Task: estimate the LDA result for the As_S defect in rhombohedral Sc2GeS [No. 166] (1 in 7).
Answer: electronic DOS in a window of about ±0.4 eV centered on the Fermi energy 0.352 states/eV per atom

Q: What does WC give for the Zn_Si defect in tetragonal ZrSiS [No. 129] (1 in 8)?
A: The computed energy gap between occupied and unoccupied states is 0.000 eV.

Q: What does PBEsol+DMFT give for tetragonal Ti4MnRh3 [No. 123]?
A: The largest local d moment surviving at long times in the paramagnet is 0.181 μ_B, the largest instantaneous d-shell magnetic moment is 1.815 μ_B and the effective mass enhancement is 1.175.

Q: What does HSEsol give for orthorhombic TiMo(010) [No. 59] (14.1 Å film) (remark: doubtful: it includes the strain energy of another functional's geometry)?
A: The surface formation energy is 3.0 J m-2.

Q: What does PET-OMAD-S (machine-learned potential) give for tetragonal Ca4Ga2N [No. 141]?
A: The arithmetic mean of the Voigt and Reuss shear moduli is 34.51 GPa, the polycrystalline Young's modulus (Hill) is 82.96 GPa, the elastic tensor component C11 is 99.70 GPa, the elastic tensor component C12 is 23.94 GPa, the elastic tensor component C13 is 25.41 GPa and the elastic tensor component C33 is 72.39 GPa.

Q: What does optPBE-vdW give for tetragonal Mn2CoNi [No. 119] (remark: doubtful)?
A: The electronic DOS in a window of about ±0.4 eV centered on the Fermi energy is 1.070 states/eV per atom, the spin polarization near the Fermi level is -14.10 % and the maximum spin magnetic moment on a single atom is 2.388 μ_B.

Q: What does PBEsol+DMFT give for the Al_Co defect in tetragonal Sc3Co2Pd [No. 123] (1 in 8)?
A: The largest local d moment surviving at long times in the paramagnet is 0.444 μ_B and the largest instantaneous d-shell magnetic moment is 1.483 μ_B.

Task: estimate the PBEsol result for monoclinic Fe16IrAu [No. 12].
Answer: heat of formation 0.1 eV per atom

Task: estimate the r2SCAN result for trigonal HfZr4TiN6 [No. 156].
Answer: electronic DOS in a window of about ±0.4 eV centered on the Fermi energy 0.346 states/eV per atom

Q: What does r2SCAN give for the Ru_Cu^× defect (4-fold site) in monoclinic RuCu2O5 [No. 12] (32-atom cell, from the pure elements)?
A: The energy of formation is -0.6 eV.

Task: estimate the SCAN+rVV10 result for a sheet of Mg2MnI6 [P-31m] (2 layers).
Answer: maximum spin magnetic moment on a single atom 4.473 μ_B

Q: What does HSE06 give for the V_Sn^× defect in rhombohedral Y2MnSnO6 [No. 146] (40-atom cell)?
A: The computed largest Eg near the Fermi energy is 1.980 eV, the computed energy gap between occupied and unoccupied states is 0.401 eV, the net μ_spin per cell is 16 μ_B and the maximum spin magnetic moment on a single atom is 4.003 μ_B.

Q: What does PBEsol give for orthorhombic Ni8Zn3Hg3Ge2 [No. 38] (remark: doubtful: the cell and its end members may not have kept one structure)?
A: The mixing enthalpy with respect to I4/mmm Ni4Zn3Ge and I4/mmm Ni4Hg3Ge is 56.23 meV/atom.

Q: What does BEEF-vdW give for the P_O defect (next to 2 Ni) in low-temperature orthorhombic La2NiO4 (12.5% P)?
A: The electronic DOS in a window of about ±0.4 eV centered on the Fermi energy is 0.377 states/eV per atom, the spin polarization near the Fermi level is -25.67 %, the net μ_spin per cell is 1.368 μ_B and the maximum spin magnetic moment on a single atom is 0.443 μ_B.

Q: What does r2SCAN give for rhombohedral Ti2Fe3Sb2 [No. 160]?
A: The computed largest Eg near the Fermi energy is 0.884 eV and the computed energy gap between occupied and unoccupied states is 0.884 eV.

Q: What does r2SCAN+rVV10 give for tetragonal TiPtNiZn(100) [No. 119] (3.8 Å film) (remark: doubtful)?
A: The electronic DOS in a window of about ±0.2 eV centered on the Fermi energy is 0.417 states/eV per atom.